hexagonal La2O3 (P-3m1), Hf on La's site next to Y on La's site, charge +1, on the O site with 4 La at 2.37 to 2.45 Å
functional: DFT (r2SCAN)
QTAIM charge of a single O atom 1.3 Å away from the defect centre: -1.37 e
2-atom average of the O net atomic charge (Bader) at 2.2 Å from the defect center: -1.38 e
2-atom average of the O net atomic charge (Bader) at 2.6 Å from the defect center: -1.42 e
QTAIM charge of a single O atom 2.9 Å away from the defect centre: -1.35 e
QTAIM charge of a single La atom 3.1 Å away from the defect centre: 2.09 e
QTAIM charge of a single O atom 3.1 Å away from the defect centre: -1.41 e

hydroxylated α-Al2O3 (0001) facet with bridge-bonded OH at a surface concentration of 15.3/nm², surface O atom (bonded to H and 2 Al, and to Hf of the adsorbate; donating 2 H bonds to O; 0.1 Å above the adsorbate-free surface's top heavy atom) beside the adsorbed product of the step O-H* + HfI4 → O-HfI3* + HI, coverage 0.73 per nm²
functional: r²SCAN on r²SCAN+rVV10 geometries
remark: the product may have lower forms
net Bader charge of the oxygen atom in the ground state: -1.49 e
QTAIM charge of O in the presence of the core hole, including the hole's charge: -0.93 e